Task: estimate the RPA, on RPBE's structures result for the (10-14) surface of TiVC2 (R-3m) (sites: 1).
Answer: E_ads(H) from the RPA 0.00 eV, E_ads(S) from the RPA -0.81 eV and E_ads(H) − E_ads(S) (RPA) 0.81 eV

Task: estimate the r²SCAN+rVV10 result for Ba5W4O15 (R-3m).
Answer: magnetic moment 0.00 μB/atom